DFT results

## an extra La atom in amorphous Nb2O5, charge +3, mean over cells
r2SCAN+rVV10 on r2SCAN geometries results
remark: not checked against measurements; a learned potential made the glass; a lower path may be missing; the glass settles at the lowest site, which raises the barrier
migration energy barrier to a distance of 10 Å, referenced to the lowest site: 2.75 eV

## step SiH3OCH(CH3)2* → CH3CH(CH3)O* + SiH3* on the (131) surface of C54-TiSi2 (a < b < c) with Si/Ti termination
harmonic transition-state theory on RPBE//rev-vdW-DF2 results
remark: no saddle, as the path falls straight to the products
log10(kf/s⁻¹) at 200 °C: 13.0
log10(kf/s⁻¹) at 300 °C: 12.9
log10(kf/s⁻¹) at 400 °C: 12.9
log10 of the site-normalized backward rate constant in s⁻¹ at unit coverages, 300 °C: 3.6
log10 of the reactive uptake coefficient per gas-surface collision at T = 300 °C: -0.1

## solid Cd(C6H10NS2)2(py) (C6H10NS2 has SMILES S=C([S-])N1CCCCC1), molecular crystal, space group P21/c, 4 formula units per primitive cell
r2SCAN+rVV10//rev-vdW-DF2 results
remark: the same calculation in rev-vdW-DF2 missed its lab check on differences between like compounds
energy of sublimation in the static-lattice approximation: 208.4 kJ/mol
ΔH_subl at 298 K (est., static energy less 2RT): 203.4 kJ/mol

## silicon(IV) oxide in P4_12_12, #92, α-cristobalite structure, in shear on (010) along [100], other stresses relaxed
r2SCAN results
remark: past the peak, where the crystal may have given way; past the first instability in r2SCAN
relative change in shear-plane spacing at 56.9% shear strain: -16.2 %

## a-InGaO (In:Ga = 1:5), In atom (with a share of the trapped electrons; neighbours O at 2.09, 2.18, 2.23 and 2.42 Å; nearest metal Ga at 2.58 Å; 3.24 Å from the defect) at an O vacancy holding one H (charge -1; as H on metal; the missing O was bonded to 3 Ga; nearest metals Ga at 1.7 Å, Ga at 1.8 Å, Ga at 2.2 Å, In at 3.2 Å and Ga at 3.4 Å)
HSE06 on r2SCAN geometries results
remark: such values missed their lab check, which had only other elements; a learned potential made the glass; metals trap two of the electrons, and in HSE06 such forms are almost never as stable as charge +1
¹¹⁵In quadrupolar coupling constant C_Q: -345 MHz
quadrupolar asymmetry parameter ηQ: 0.68

## pristine Si0.5Ge0.5(100) with buckled dimers in a p(2×2) arrangement, Si atom (bonded to 3 C and N; one of 2 alike) of intact adsorbed SiMe3(NHSiMe3), coverage 0.82 per nm²
r2SCAN ΔSCF on r2SCAN+rVV10 geometries results
remark: its lab check passed, but had no case like this; one random arrangement of the alloy
Si 2p3/2 binding energy (referenced to the vacuum level of the adsorbate-free surface, calibrated to one measured line): 106.53 eV
EB(Si 2p3/2) − EB(substrate Si 2p3/2): 2.32 eV
ΔBE_initial(Si 2p3/2) vs. substrate peak: 0.71 eV
final-state relaxation term in BE(Si 2p3/2) − BE(substrate Si 2p3/2): 1.61 eV

## molybdenum monophosphide in P-6m2, #187, vacancy-mediated migration of Au, on P's site, paired with a vacancy of P
RPBE on r2SCAN geometries results
remark: not checked against measurements; activation energies built on it missed their lab check
in-plane migration barrier, (001) plane: 1.64 eV
upper limit on the migration energy for diffusion in all three dimensions: 3.77 eV
E_saddle,max (solute hops) − E_min (solute–vacancy pair): 1.58 eV

## zinc-blende GaAs in F-43m, As on Ga's site next to Sn on Ga's site, charge +1
r2SCAN results
remark: such values missed their lab check; one k-point can split like atoms by about 0.3 eV
average initial-state As 3d core-level shift (CLS, binding-energy scale) from pristine bulk for 2 atoms in the shell 5.5 Å from the defect center, lower in value of the shell's 2 environments: 0.19 eV
initial-state chemical shift of the arsenic 3d binding energy, referenced to the perfect lattice, for the atom with the higher value of 2 distinct kinds lying 5.5 Å from the centre of the defect: 0.39 eV